Calculated properties

| compound | case | method | remark | segregation energy from the sixth atomic layer to the second atomic layer (a fourfold site) (negative if favourable) [eV] | segregation energy from the sixth atomic layer to the second atomic layer (a threefold site) (negative if favourable) [eV] | segregation energy from the sixth atomic layer to the fourth atomic layer (negative if favourable) [eV] |
|---|---|---|---|---|---|---|
| clean (001) surface of InAs in the β2(2×4) structure | neutral Zn atom on In's site, 2.96 nm² cell | HSE06-D3(BJ)//r2SCAN+rVV10 | r2SCAN+rVV10 missed its lab check; a carrier lies partly on the slab's underside; its electronic state is in doubt; may include the trapping of the dopant's carrier | 0.04 | -0.37 | -0.27 |